DFT results

Within r2SCAN meta-GGA, BaPdInGa [R3m] is found to have a wavelength of the reflectance dip of 480 nm and a reflectance at the dip minimum of 25 %.
Within r2SCAN meta-GGA, Nb3SnH2 [Ama2] is found to have a mean Nb Bader volume of 15.9 Å³, a mean Sn Bader volume of 22.8 Å³ and a mean H Bader volume of 4.7 Å³.
trigonal tin monosulfide [No. 156] was studied in r²SCAN+rVV10, where its d_NN(Sn–S) equals 2.62 Å.
Within r2SCAN meta-GGA, monoclinic Tm5Co4Si14 [No. 14] is found to have a DOS at the Fermi level of 0.28 per eV per atom.